Task: estimate the DD-r2SCAN result for a vacant B site (Va_B) in hexagonal BN (spin state with total moment 2 μB for defect charge -1 and 1 μB for defect charge -2).
Answer: generalised configuration coordinate offset ΔQ between the -1 and -2 charge states 5.56 amu^½ Å and largest atomic displacement between the -1 and -2 charge states 1.01 angstrom

Task: estimate the HISS result for Rh incorporated on the Ga sublattice (Rh_Ga) in GaAs (spin state with total moment 1 μB for defect charge +1 and 2 μB for defect charge 0) (remark: the spin is unsure).
Answer: generalised configuration coordinate offset ΔQ between the +1 and 0 charge states 2.49 amu^½ Å and largest atomic displacement between the +1 and 0 charge states 0.12 angstrom

Task: estimate the DD-r2SCAN result for a complex of P incorporated on the N sublattice and Ca incorporated on the Ga sublattice (P_N–Ca_Ga) in GaN (total magnetization (μB): 0 for q = +3, 1 for q = +2, metastable minimum for q = +2) (remark: it has rearranged away from the named sites; one charge is never the lowest (negative U); the same atoms are lower as another defect).
Answer: generalised configuration coordinate offset ΔQ between the +3 and +2 charge states 8.90 amu^½ Å and largest atomic displacement between the +3 and +2 charge states 0.79 angstrom

Q: What does HSE give for Sn incorporated on the Y sublattice (Sn_Y) in cubic Y2O3 (6-coordinate Y site, mean Y–O bond length 2.28 Å, spin-only moments 0 μB (charge +1) and 1 μB (charge 0)) (remark: one charge is never the lowest (negative U))?
A: The generalised configuration coordinate offset ΔQ between the +1 and 0 charge states is 2.03 amu^½ Å and the largest atomic displacement between the +1 and 0 charge states is 0.18 angstrom.

Q: What does HSE give for N incorporated on the O sublattice (N_O) in rhombohedral perovskite LaAlO3 (total magnetization (μB): 1 for q = +2, 2 for q = +1, metastable minimum for q = +1) (remark: one charge is never the lowest (negative U); a lower electronic state was found)?
A: The generalised configuration coordinate offset ΔQ between the +2 and +1 charge states is 4.71 amu^½ Å and the largest atomic displacement between the +2 and +1 charge states is 0.42 angstrom.

Q: What does HSE give for a complex of a native Si interstitial and substitutional Bi (Si_i–Bi_Si) in Si (total magnetization (μB): 0 for q = +1, 1 for q = 0, metastable minimum for q = 0)?
A: The generalised configuration coordinate offset ΔQ between the +1 and 0 charge states is 1.26 amu^½ Å and the largest atomic displacement between the +1 and 0 charge states is 0.09 angstrom.

Task: estimate the HSE result for substitutional indium (In_Si) near the interface in an amorphous SiO2-on-InGaZnO4 stack, both layers amorphous (at a depth of 0.3 Å in amorphous SiO2 from interface 2, 4-fold coordinated by O) (remark: one site in one model; involves a charge at which the stack's own anions bond to each other; this method missed its lab check; includes rebonding).
Answer: mass-weighted structural difference between the equilibrium geometries in charge states +1 and 0 8.6 amu^½ Å

Q: What does r²SCAN give for C on O's site next to a vacancy of O in β-Ga2O3 in C2/m (on the O site with 4 Ga neighbours at a mean 2.01 Å and the O site with 3 Ga neighbours at a mean 1.87 Å, net spin 0 μB at charge +2 and 1 μB at charge +1, in a metastable form at charge +1) (remark: one charge is never the lowest (negative U))?
A: The generalised configuration coordinate offset ΔQ between the +2 and +1 charge states is 9.57 amu^½ Å and the largest atomic displacement between the +2 and +1 charge states is 1.08 angstrom.

Q: What does HSE give for Cl incorporated on the N sublattice (Cl_N) in AlN (total magnetization (μB): 1 for q = +1, 0 for q = 0, metastable minimum for q = 0)?
A: The generalised configuration coordinate offset ΔQ between the +1 and 0 charge states is 1.47 amu^½ Å and the largest atomic displacement between the +1 and 0 charge states is 0.13 angstrom.

Task: estimate the r²SCAN result for Sb on Hf's site in HfSiO4 in I41/amd (net spin 1 μB at charge -4 and 0 μB at charge -5) (remark: one charge is never the lowest (negative U); it has rearranged away from the named sites; an unsure charge correction).
Answer: generalised configuration coordinate offset ΔQ between the -4 and -5 charge states 3.15 amu^½ Å and largest atomic displacement between the -4 and -5 charge states 0.21 angstrom

Q: What does HSE give for Ga on Hf's site near the interface of amorphous HfO2 on amorphous In3GaZn2O8 (1.2 Å into the amorphous HfO2 from interface 2, at a site bonded to 6 O) (remark: one site in one model; a metastable level; involves a charge at which the stack's own anions bond to each other; this method missed its lab check; includes rebonding)?
A: The mass-weighted structural difference between the equilibrium geometries in charge states +1 and 0 is 12.0 amu^½ Å.

Q: What does DD-r2SCAN give for Al on Ga's site next to interstitial F in InGaZnO4 in P2/m (with its cations ordered, net spin 3 μB at charge +2 and 2 μB at charge +1) (remark: the same atoms are lower as another defect)?
A: The generalised configuration coordinate offset ΔQ between the +2 and +1 charge states is 3.80 amu^½ Å and the largest atomic displacement between the +2 and +1 charge states is 0.29 angstrom.